First-principles data

Compound	Case	Functional	Remark	¹⁷O quadrupolar coupling constant C_Q [MHz]
low-density amorphous InGaZnO₄ (4.75 g/cm³)	O atom (bonded to 2 In and 1 Ga; 3.09 Å from the defect) at interstitial H (charge -1; as a hydroxyl; nearest metals Ga at 2.4 Å, Zn at 2.7 Å, In at 2.7 Å, In at 2.9 Å and Ga at 2.9 Å)	HSE06 on r2SCAN geometries	such values missed their lab check; a learned potential made the glass; it may ionize in a larger cell; metals trap two of the electrons, and in HSE06 such forms are almost never as stable as charge +1	5.22